Relaxed structures from a DFT study of interstitial O near the interface of monoclinic HfO2(001) on amorphous SiO2

They can include metastable forms and reference structures, such as a clean host or a free molecule. Learned potentials proposed many of the starting structures, and made any amorphous part.

A periodic cell (Hf50O179Si39, charge -1, net moment 1 μB), relaxed in r2SCAN:
268
Lattice="11.4649 0 0 0.1224 11.5557 0 0 0 26.6217" pbc="T T T"
O 0.545 4.041 0.031
O 10.508 1.814 0.093
O 1.04 6.68 0.105
O 2.882 8.55 0.128
O 3.442 11.272 0.077
O 5.605 7.432 0.18
O 7.955 8.855 0.151
O 6.124 4.262 0.32
O 2.783 2.254 0.488
O 9.679 5.273 0.517
O 0.608 9.282 0.508
O 7.455 0.22 0.671
Hf 5.678 11.378 0.726
Hf 3.886 6.846 0.895
Hf 9.979 9.001 0.97
Hf 0.794 2.228 1.211
Hf 7.784 4.49 1.226
Hf 9.141 0.778 1.399
Hf 4.73 3.215 1.385
Hf 2.403 10.068 1.545
Hf 0.161 5.587 1.563
O 3.563 4.876 1.695
Hf 6.785 7.907 1.671
O 1.193 0.3 1.765
O 8.318 2.677 1.777
O 5.839 9.688 1.901
O 10.631 7.347 1.987
O 5.487 1.449 2.381
O 7.848 6.157 2.426
O 10.149 10.686 2.4
O 0.918 3.761 2.53
O 5.306 6.514 2.456
O 3.322 8.392 2.585
O 10.823 1.748 2.734
O 8.617 8.685 2.697
O 6.329 3.99 2.817
O 3.871 11 2.756
O 1.64 6.282 2.851
O 3.538 2.853 3.204
O 10.347 5.121 3.239
O 8.189 0.575 3.3
O 1.258 9.74 3.277
Hf 0.219 0.004 3.643
Hf 7.152 2.286 3.684
Hf 2.624 4.632 3.653
Hf 9.481 6.97 3.687
O 6.207 7.806 3.773
Hf 4.835 9.398 3.761
Hf 3.982 1.073 4.017
Hf 10.866 3.366 4.138
Hf 6.255 5.686 4.133
Hf 1.78 7.929 4.124
Hf 8.676 10.298 4.079
O 1.942 0.8 4.402
O 6.647 10.17 4.428
O 8.862 3.051 4.496
O 4.294 5.298 4.568
O 11.221 7.587 4.554
O 5.865 1.331 5.048
O 10.554 10.557 5.046
O 1.315 3.651 5.092
O 8.212 5.93 5.104
O 3.668 8.246 5.164
O 11.155 1.474 5.337
O 4.359 10.741 5.349
O 6.599 3.781 5.38
O 2.051 6.107 5.432
O 8.936 8.401 5.363
O 3.595 2.066 5.902
O 1.368 8.978 5.926
O 8.292 11.291 5.947
O 10.5 4.385 5.962
O 5.939 6.551 6.081
Hf 1.595 1.75 6.272
Hf 8.474 4.076 6.321
Hf 10.845 8.629 6.323
Hf 6.289 10.988 6.293
Hf 3.917 6.347 6.393
Hf 9.91 0.429 6.699
Hf 5.317 2.766 6.711
Hf 7.682 7.342 6.75
Hf 3.106 9.656 6.738
Hf 0.772 5.072 6.771
O 2.138 11.457 7.041
O 8.963 2.246 7.124
O 6.687 9.12 7.069
O 4.367 4.535 7.183
O 11.308 6.864 7.228
O 10.883 10.287 7.644
O 6.214 1.067 7.662
O 1.651 3.364 7.713
O 8.574 5.666 7.765
O 3.996 7.965 7.78
O 4.781 10.534 7.933
O 0.1 1.304 7.952
O 7.016 3.642 7.994
O 9.342 8.206 8.023
O 2.44 5.924 8.055
O 8.835 0.098 8.528
O 2.005 9.309 8.512
O 4.27 2.429 8.55
O 11.151 4.718 8.627
O 6.666 7.044 8.688
Hf 7.913 1.886 8.892
Hf 5.665 8.812 8.928
Hf 1.085 11.123 8.869
Hf 3.317 4.211 8.982
Hf 10.225 6.526 9.051
Hf 4.703 0.602 9.282
Hf 9.382 9.84 9.339
Hf 0.159 2.905 9.365
Hf 7.099 5.215 9.422
Hf 2.492 7.564 9.449
O 2.705 0.25 9.677
O 7.391 9.553 9.709
O 9.636 2.452 9.87
O 5.094 4.896 9.873
O 0.523 7.119 9.914
O 11.258 10.128 10.204
O 6.591 0.843 10.252
O 2.017 3.172 10.313
O 8.957 5.392 10.406
O 4.427 7.735 10.4
O 0.456 0.995 10.546
O 7.329 3.299 10.535
O 5.134 10.231 10.512
O 2.823 5.601 10.645
O 9.682 7.924 10.729
O 4.317 1.616 11.083
O 2.107 8.852 11.112
O 8.966 10.958 11.136
O 11.25 3.88 11.265
Hf 2.311 1.207 11.527
O 6.712 6.122 11.537
Hf 9.212 3.639 11.585
Hf 4.708 5.927 11.63
Hf 7.057 10.463 11.59
Hf 0.111 8.26 11.701
Hf 6.131 2.199 11.788
Hf 10.747 11.537 11.824
Hf 3.851 9.471 11.898
Hf 1.554 4.59 12.033
Hf 8.415 7.035 12.366
O 7.525 8.762 12.365
O 3.028 11.149 12.371
O 5.004 3.849 12.496
O 1.458 6.888 12.569
O 11.001 9.842 12.716
O 9.638 1.656 12.798
O 7.205 0.67 12.878
O 2.534 2.886 12.854
O 4 7.732 13.02
O 0.691 0.664 13.146
O 7.605 3.077 13.051
O 9.355 4.938 13.101
O 5.462 10.5 13.086
O 10.485 7.077 13.173
O 3.287 5.404 13.276
Si 3.994 3.09 13.545
O 4.77 1.585 13.625
Si 8.247 1.707 13.642
Si 2.709 6.893 13.591
O 0.483 4.789 13.668
Si 10.591 5.59 13.94
Si 5.028 0.032 14.242
O 1.591 9.823 14.269
O 8.083 6.945 14.361
Si 0.829 11.294 14.46
O 3.882 3.525 15.054
O 2.279 7.4 15.075
O 3.934 10.999 15.093
O 10.787 11.045 15.063
O 8.197 1.675 15.27
O 6.137 0.231 15.392
O 10.409 5.399 15.546
Si 1.583 8.793 15.534
O 8.929 9.154 15.557
O 1.533 0.417 15.706
Si 8.226 7.685 15.766
O 11.492 8.642 15.932
Si 10.334 9.793 16.001
Si 6.886 1.377 16.23
Si 2.897 11.109 16.309
O 5.989 2.728 16.431
O 6.765 7.84 16.423
Si 4.598 3.579 16.485
O 2.409 9.594 16.694
O 4.782 5.153 16.787
O 9.052 6.941 16.983
Si 10.265 5.882 17.078
O 3.518 2.963 17.507
O 10.24 10.336 17.506
O 3.416 0.309 17.574
O 0.172 6.588 17.572
O 7.209 0.779 17.698
O 4.571 7.709 17.664
Si 6.084 8.312 17.793
Si 4.208 6.145 17.938
O 6.323 9.9 17.866
O 2.629 5.982 18.129
O 10.016 4.722 18.231
Si 3.076 1.685 18.372
O 1.5 1.7 18.696
Si 7.033 11.082 18.715
Si 1.217 6.385 18.78
Si 10.068 10.589 19.078
O 6.648 7.701 19.201
O 4.982 5.662 19.27
O 8.468 10.685 19.376
O 10.734 0.385 19.463
O 1.367 7.742 19.626
O 3.982 1.74 19.691
Si 10.712 4.407 19.698
O 0.657 5.208 19.736
Si 0.384 1.481 19.856
O 10.762 9.386 19.919
O 5.942 11.385 19.866
O 11.023 2.854 19.978
Si 6.143 6.437 20.079
O 7.39 5.464 20.34
Si 0.748 8.935 20.501
O 1.823 10.16 20.452
Si 4.827 0.798 20.689
O 9.8 4.879 20.949
O 1.186 1.03 21.212
O 5.854 1.726 21.502
O 5.462 6.823 21.507
O 3.683 0.013 21.563
Si 8.331 5.024 21.583
Si 2.199 11.262 21.598
O 5.231 4.196 21.998
O 0.583 8.487 22.051
O 7.76 3.594 22.157
Si 6.258 3.002 22.388
Si 5.033 5.697 22.595
O 8.288 6.191 22.723
O 1.718 10.624 23.027
O 3.539 5.825 23.129
Si 0.765 9.332 23.425
O 6.081 2.45 23.907
O 6 5.812 23.882
Si 7.387 6.594 24.04
O 10.783 9.793 23.95
O 10.117 0.674 24.32
O 1.697 4.631 24.321
O 7.125 8.158 24.276
O 11.223 2.956 24.399
O 8.278 10.379 24.525
O 3.57 1.369 24.593
Si 3.201 5.128 24.569
O 1.379 8.416 24.599
O 10.7 5.472 24.733
Si 9.805 10.738 24.811
Si 4.826 2.392 24.911
O 4.138 3.841 24.89
Si 0.325 4.331 25.051
Si 11.093 1.58 25.192
O 8.148 5.981 25.336
Si 7.261 9.389 25.344
O 1.132 1.023 25.621
O 5.95 10.233 25.727
O 3.412 6.126 25.757
Si 9.702 6.199 25.775
Si 2.757 1.044 25.964
O 10.101 7.727 25.971
Si 1.384 8.159 26.2
O 5.252 1.842 26.39
O 9.997 10.759 26.424

A periodic cell (Hf50O179Si39, charge -1, net moment 1 μB), relaxed in r2SCAN:
268
Lattice="11.4649 0 0 0.1224 11.5557 0 0 0 26.6217" pbc="T T T"
O 0.545 4.041 0.031
O 10.509 1.814 0.094
O 1.042 6.68 0.106
O 2.883 8.551 0.128
O 3.442 11.273 0.077
O 5.605 7.433 0.18
O 7.956 8.855 0.151
O 6.124 4.263 0.321
O 2.783 2.255 0.488
O 9.679 5.273 0.517
O 0.608 9.283 0.508
O 7.456 0.221 0.671
Hf 5.679 11.378 0.725
Hf 3.886 6.846 0.895
Hf 9.979 9.001 0.971
Hf 0.794 2.229 1.211
Hf 7.784 4.491 1.226
Hf 9.141 0.778 1.4
Hf 4.73 3.215 1.385
Hf 2.403 10.069 1.545
Hf 0.161 5.587 1.564
O 3.563 4.877 1.694
Hf 6.785 7.908 1.671
O 1.193 0.301 1.765
O 8.318 2.678 1.777
O 5.839 9.688 1.901
O 10.631 7.348 1.988
O 5.487 1.449 2.381
O 7.848 6.157 2.426
O 10.149 10.686 2.401
O 0.918 3.761 2.53
O 5.306 6.515 2.456
O 3.322 8.393 2.585
O 10.823 1.748 2.734
O 8.617 8.686 2.698
O 6.328 3.99 2.817
O 3.87 11 2.757
O 1.64 6.282 2.852
O 3.538 2.854 3.204
O 10.347 5.121 3.239
O 8.189 0.575 3.3
O 1.258 9.741 3.277
Hf 0.219 0.005 3.643
Hf 7.152 2.287 3.684
Hf 2.623 4.632 3.653
Hf 9.481 6.971 3.687
O 6.206 7.807 3.773
Hf 4.835 9.398 3.762
Hf 3.982 1.074 4.017
Hf 10.866 3.366 4.138
Hf 6.254 5.687 4.133
Hf 1.779 7.929 4.124
Hf 8.676 10.298 4.079
O 1.942 0.801 4.402
O 6.647 10.17 4.428
O 8.862 3.052 4.496
O 4.294 5.299 4.568
O 11.22 7.587 4.554
O 5.865 1.331 5.048
O 10.554 10.558 5.046
O 1.315 3.652 5.092
O 8.212 5.931 5.104
O 3.667 8.247 5.164
O 11.155 1.475 5.337
O 4.359 10.742 5.35
O 6.598 3.781 5.38
O 2.051 6.108 5.433
O 8.935 8.402 5.363
O 3.595 2.066 5.902
O 1.367 8.978 5.926
O 8.291 11.291 5.947
O 10.5 4.385 5.962
O 5.939 6.552 6.081
Hf 1.595 1.751 6.272
Hf 8.474 4.076 6.321
Hf 10.845 8.63 6.323
Hf 6.289 10.988 6.293
Hf 3.916 6.348 6.393
Hf 9.909 0.429 6.699
Hf 5.316 2.767 6.711
Hf 7.682 7.342 6.75
Hf 3.106 9.657 6.738
Hf 0.771 5.072 6.772
O 2.138 11.457 7.041
O 8.963 2.247 7.124
O 6.687 9.12 7.069
O 4.367 4.535 7.183
O 11.307 6.864 7.228
O 10.882 10.288 7.644
O 6.213 1.068 7.662
O 1.651 3.364 7.713
O 8.573 5.666 7.765
O 3.996 7.966 7.781
O 4.781 10.535 7.933
O 0.1 1.304 7.952
O 7.015 3.643 7.994
O 9.342 8.207 8.023
O 2.439 5.924 8.056
O 8.835 0.098 8.528
O 2.005 9.31 8.512
O 4.27 2.43 8.55
O 11.15 4.719 8.627
O 6.666 7.045 8.688
Hf 7.913 1.886 8.892
Hf 5.665 8.812 8.928
Hf 1.085 11.123 8.869
Hf 3.317 4.211 8.982
Hf 10.224 6.527 9.052
Hf 4.703 0.602 9.282
Hf 9.382 9.841 9.339
Hf 0.159 2.905 9.365
Hf 7.098 5.215 9.422
Hf 2.492 7.565 9.449
O 2.705 0.251 9.677
O 7.39 9.553 9.709
O 9.636 2.453 9.87
O 5.094 4.897 9.873
O 0.522 7.119 9.915
O 11.258 10.129 10.204
O 6.59 0.843 10.252
O 2.017 3.172 10.313
O 8.956 5.392 10.406
O 4.426 7.736 10.4
O 0.456 0.995 10.546
O 7.329 3.3 10.535
O 5.134 10.232 10.512
O 2.822 5.602 10.645
O 9.682 7.924 10.729
O 4.316 1.617 11.083
O 2.106 8.853 11.112
O 8.965 10.958 11.136
O 11.249 3.881 11.265
Hf 2.31 1.208 11.527
O 6.711 6.123 11.537
Hf 9.211 3.639 11.585
Hf 4.708 5.927 11.63
Hf 7.057 10.464 11.59
Hf 0.111 8.261 11.701
Hf 6.131 2.2 11.788
Hf 10.747 11.537 11.824
Hf 3.85 9.471 11.898
Hf 1.554 4.59 12.033
Hf 8.414 7.035 12.366
O 7.524 8.762 12.365
O 3.027 11.149 12.371
O 5.003 3.85 12.496
O 1.458 6.888 12.569
O 11.001 9.842 12.716
O 9.638 1.656 12.798
O 7.204 0.671 12.878
O 2.533 2.887 12.854
O 3.999 7.732 13.02
O 0.69 0.664 13.146
O 7.605 3.077 13.051
O 9.354 4.938 13.101
O 5.462 10.5 13.086
O 10.485 7.077 13.173
O 3.286 5.404 13.276
Si 3.994 3.09 13.545
O 4.769 1.585 13.625
Si 8.246 1.708 13.642
Si 2.708 6.894 13.591
O 0.483 4.789 13.668
Si 10.591 5.591 13.94
Si 5.027 0.033 14.242
O 1.591 9.824 14.269
O 8.083 6.945 14.361
Si 0.829 11.294 14.46
O 3.881 3.525 15.054
O 2.279 7.4 15.075
O 3.934 10.999 15.093
O 10.787 11.045 15.064
O 8.197 1.675 15.27
O 6.136 0.231 15.392
O 10.409 5.399 15.546
Si 1.583 8.793 15.534
O 8.928 9.153 15.557
O 1.532 0.417 15.706
Si 8.225 7.684 15.766
O 11.492 8.642 15.932
Si 10.334 9.793 16.001
Si 6.886 1.377 16.23
Si 2.897 11.11 16.309
O 5.989 2.729 16.431
O 6.765 7.84 16.423
Si 4.598 3.579 16.485
O 2.409 9.594 16.694
O 4.782 5.153 16.786
O 9.052 6.941 16.982
Si 10.265 5.882 17.078
O 3.518 2.964 17.507
O 10.24 10.335 17.506
O 3.416 0.31 17.574
O 0.172 6.588 17.572
O 7.209 0.779 17.698
O 4.571 7.709 17.664
Si 6.084 8.312 17.793
Si 4.208 6.145 17.937
O 6.324 9.9 17.865
O 2.629 5.982 18.129
O 10.016 4.722 18.23
Si 3.076 1.685 18.372
O 1.5 1.7 18.696
Si 7.033 11.082 18.714
Si 1.217 6.385 18.78
Si 10.068 10.589 19.078
O 6.649 7.701 19.2
O 4.983 5.661 19.269
O 8.468 10.686 19.376
O 10.735 0.385 19.463
O 1.366 7.742 19.626
O 3.982 1.74 19.691
Si 10.712 4.406 19.697
O 0.657 5.207 19.736
Si 0.384 1.481 19.856
O 10.762 9.386 19.92
O 5.942 11.385 19.865
O 11.023 2.854 19.978
Si 6.143 6.436 20.079
O 7.391 5.463 20.34
Si 0.749 8.935 20.502
O 1.823 10.16 20.452
Si 4.827 0.798 20.689
O 9.8 4.878 20.949
O 1.186 1.029 21.212
O 5.855 1.725 21.502
O 5.462 6.823 21.506
O 3.683 0.013 21.563
Si 8.332 5.024 21.583
Si 2.199 11.262 21.598
O 5.231 4.195 21.998
O 0.583 8.487 22.051
O 7.76 3.594 22.157
Si 6.258 3.001 22.388
Si 5.033 5.696 22.594
O 8.288 6.191 22.723
O 1.719 10.624 23.028
O 3.54 5.824 23.128
Si 0.765 9.332 23.425
O 6.082 2.449 23.906
O 6 5.812 23.881
Si 7.387 6.594 24.039
O 10.784 9.794 23.95
O 10.117 0.674 24.321
O 1.697 4.631 24.322
O 7.125 8.158 24.275
O 11.223 2.956 24.4
O 8.278 10.378 24.525
O 3.57 1.369 24.593
Si 3.201 5.128 24.569
O 1.379 8.416 24.6
O 10.701 5.473 24.733
Si 9.805 10.738 24.811
Si 4.827 2.392 24.911
O 4.139 3.841 24.89
Si 0.325 4.331 25.052
Si 11.093 1.581 25.192
O 8.148 5.981 25.336
Si 7.261 9.389 25.344
O 1.132 1.023 25.622
O 5.95 10.233 25.727
O 3.414 6.126 25.756
Si 9.702 6.199 25.775
Si 2.757 1.044 25.965
O 10.102 7.727 25.971
Si 1.385 8.159 26.2
O 5.252 1.842 26.39
O 9.997 10.759 26.425

A periodic cell (Hf50O179Si39), relaxed in r2SCAN:
268
Lattice="11.4649 0 0 0.1224 11.5557 0 0 0 26.6217" pbc="T T T"
O 0.538 4.065 0.039
O 10.502 1.832 0.095
O 1.063 6.709 0.138
O 2.884 8.591 0.096
O 7.957 8.884 0.117
O 3.444 11.313 0.074
O 5.6 7.338 0.238
O 6.167 4.258 0.342
O 2.791 2.295 0.502
O 9.667 5.302 0.517
O 0.61 9.303 0.496
O 7.459 0.242 0.635
Hf 5.685 11.412 0.692
Hf 3.835 6.878 0.897
Hf 10.008 9.018 0.97
Hf 0.79 2.245 1.212
Hf 7.811 4.493 1.257
Hf 9.145 0.774 1.386
Hf 4.742 3.228 1.386
Hf 2.385 10.1 1.521
Hf 0.159 5.596 1.568
Hf 6.833 7.973 1.59
O 1.182 0.316 1.761
O 8.326 2.667 1.798
O 3.673 4.967 1.751
O 5.838 9.707 1.886
O 10.633 7.36 1.999
O 5.481 1.458 2.368
O 7.786 6.181 2.448
O 10.148 10.685 2.398
O 0.927 3.779 2.534
O 3.309 8.422 2.555
O 10.819 1.754 2.736
O 5.299 6.676 2.7
O 8.605 8.676 2.697
O 6.335 3.971 2.838
O 3.847 11.033 2.753
O 1.65 6.287 2.853
O 3.533 2.881 3.186
O 10.319 5.11 3.223
O 8.146 0.527 3.273
O 1.256 9.753 3.27
Hf 0.214 0.013 3.649
O 5.965 7.676 3.579
Hf 7.168 2.251 3.683
Hf 2.627 4.652 3.683
Hf 9.484 6.964 3.692
Hf 4.768 9.476 3.741
Hf 3.969 1.115 4.021
Hf 10.867 3.364 4.144
Hf 1.769 7.944 4.124
Hf 8.671 10.278 4.088
Hf 6.308 5.56 4.224
O 1.939 0.815 4.399
O 8.862 3.03 4.509
O 6.633 9.992 4.457
O 4.32 5.242 4.613
O 11.222 7.571 4.558
O 5.866 1.319 5.037
O 10.542 10.551 5.039
O 1.314 3.658 5.094
O 8.223 5.912 5.118
O 3.662 8.274 5.143
O 11.153 1.469 5.339
O 4.354 10.773 5.348
O 6.614 3.776 5.407
O 2.074 6.107 5.429
O 8.937 8.381 5.364
O 3.593 2.089 5.895
O 1.361 8.976 5.923
O 8.27 11.295 5.915
O 10.506 4.378 5.964
O 5.951 6.597 6.049
Hf 1.589 1.745 6.285
Hf 10.847 8.613 6.337
Hf 6.279 10.955 6.3
Hf 8.503 4.047 6.361
Hf 3.927 6.339 6.406
Hf 9.902 0.409 6.704
Hf 5.314 2.75 6.738
Hf 3.101 9.652 6.747
Hf 0.782 5.066 6.786
Hf 7.697 7.334 6.786
O 2.143 11.454 7.039
O 8.974 2.226 7.136
O 6.718 9.119 7.104
O 4.409 4.546 7.213
O 11.317 6.854 7.234
O 10.881 10.274 7.638
O 6.207 1.044 7.659
O 1.656 3.353 7.713
O 8.578 5.648 7.775
O 3.999 7.957 7.773
O 0.097 1.29 7.949
O 4.782 10.514 7.929
O 7.028 3.616 8.01
O 9.349 8.188 8.03
O 2.446 5.909 8.056
O 8.819 0.07 8.513
O 4.265 2.415 8.545
O 2.003 9.298 8.507
O 11.154 4.704 8.625
O 6.66 7.021 8.686
Hf 7.915 1.864 8.914
Hf 5.667 8.799 8.946
Hf 1.084 11.114 8.877
Hf 3.325 4.205 9
Hf 10.23 6.511 9.072
Hf 4.702 0.587 9.293
Hf 0.161 2.892 9.376
Hf 7.1 5.197 9.448
Hf 9.38 9.824 9.355
Hf 2.494 7.556 9.462
O 2.705 0.238 9.676
O 7.392 9.524 9.73
O 9.638 2.43 9.875
O 5.098 4.87 9.894
O 0.53 7.099 9.923
O 11.259 10.123 10.201
O 6.589 0.832 10.256
O 2.021 3.164 10.313
O 8.964 5.374 10.408
O 4.431 7.724 10.399
O 0.459 0.985 10.545
O 7.336 3.283 10.549
O 5.135 10.223 10.515
O 2.83 5.595 10.652
O 9.689 7.913 10.729
O 4.316 1.611 11.079
O 2.111 8.84 11.112
O 8.966 10.955 11.133
O 11.252 3.865 11.267
Hf 2.311 1.2 11.536
O 6.715 6.111 11.535
Hf 9.216 3.62 11.603
Hf 7.06 10.453 11.606
Hf 4.71 5.91 11.651
Hf 0.114 8.246 11.714
Hf 6.13 2.188 11.804
Hf 10.749 11.531 11.831
Hf 3.855 9.46 11.909
Hf 1.554 4.582 12.046
Hf 8.415 7.024 12.386
O 7.533 8.756 12.379
O 3.031 11.138 12.365
O 5.006 3.842 12.509
O 1.462 6.876 12.577
O 10.999 9.831 12.711
O 9.639 1.65 12.802
O 7.211 0.66 12.884
O 2.536 2.878 12.855
O 4.005 7.712 13.018
O 0.699 0.656 13.141
O 7.606 3.066 13.061
O 9.354 4.93 13.104
O 5.463 10.493 13.092
O 10.486 7.067 13.175
O 3.285 5.39 13.289
O 4.772 1.575 13.621
Si 3.993 3.08 13.558
Si 2.711 6.883 13.603
Si 8.25 1.697 13.656
O 0.478 4.777 13.671
Si 10.589 5.582 13.949
Si 5.032 0.026 14.252
O 1.595 9.821 14.267
O 8.08 6.932 14.367
Si 0.837 11.293 14.464
O 3.871 3.502 15.067
O 2.285 7.401 15.08
O 3.934 10.994 15.095
O 10.79 11.044 15.05
O 8.203 1.666 15.28
O 6.14 0.232 15.398
Si 1.587 8.796 15.539
O 8.935 9.147 15.54
O 10.409 5.399 15.551
O 1.537 0.42 15.705
Si 8.224 7.686 15.768
O 11.496 8.645 15.931
Si 10.335 9.794 15.993
Si 6.889 1.377 16.24
Si 2.9 11.113 16.315
O 5.994 2.732 16.428
O 6.762 7.859 16.414
Si 4.602 3.58 16.492
O 2.409 9.599 16.699
O 4.783 5.158 16.772
O 9.044 6.939 16.984
Si 10.26 5.883 17.084
O 3.531 2.974 17.529
O 10.23 10.345 17.493
O 3.423 0.32 17.573
O 0.163 6.596 17.577
O 7.205 0.783 17.709
O 4.566 7.714 17.651
Si 6.076 8.323 17.785
Si 4.204 6.149 17.923
O 6.311 9.911 17.868
O 2.624 5.984 18.108
O 10.015 4.718 18.228
Si 3.079 1.69 18.38
O 1.502 1.701 18.697
Si 7.031 11.083 18.722
Si 1.218 6.383 18.774
Si 10.067 10.589 19.068
O 6.645 7.706 19.188
O 4.974 5.667 19.26
O 8.469 10.681 19.374
O 10.737 0.381 19.459
O 1.377 7.735 19.627
O 3.979 1.735 19.703
Si 10.716 4.403 19.691
O 0.663 5.201 19.727
Si 0.383 1.479 19.853
O 10.767 9.38 19.898
O 5.95 11.386 19.882
O 11.021 2.851 19.98
Si 6.138 6.442 20.062
O 7.384 5.467 20.326
Si 0.75 8.932 20.487
O 1.826 10.156 20.451
Si 4.826 0.795 20.698
O 9.803 4.884 20.941
O 1.185 1.026 21.211
O 5.846 1.729 21.518
O 5.461 6.832 21.494
O 3.683 0.009 21.574
Si 8.332 5.033 21.562
Si 2.199 11.261 21.594
O 5.223 4.206 22.004
O 0.569 8.49 22.04
O 7.758 3.609 22.15
Si 6.258 3.015 22.381
Si 5.035 5.713 22.586
O 8.293 6.207 22.699
O 1.715 10.624 23.027
O 3.546 5.845 23.14
Si 0.759 9.333 23.408
O 6.088 2.483 23.911
O 6.004 5.842 23.873
Si 7.396 6.617 24.008
O 10.782 9.795 23.954
O 10.14 0.69 24.316
O 1.713 4.632 24.34
O 7.133 8.185 24.251
O 11.213 2.987 24.404
O 8.284 10.425 24.503
O 3.567 1.422 24.593
Si 3.21 5.154 24.577
O 1.363 8.406 24.585
O 10.721 5.508 24.741
Si 9.817 10.759 24.799
Si 4.835 2.43 24.909
O 4.162 3.887 24.943
Si 0.33 4.353 25.054
Si 11.095 1.61 25.192
O 8.156 6.024 25.315
Si 7.268 9.428 25.295
O 1.137 1.075 25.643
O 5.946 10.237 25.709
O 3.389 6.166 25.765
Si 9.702 6.223 25.767
Si 2.764 1.092 25.967
O 10.113 7.746 25.985
Si 1.385 8.175 26.182
O 5.256 1.859 26.387
O 9.994 10.772 26.419
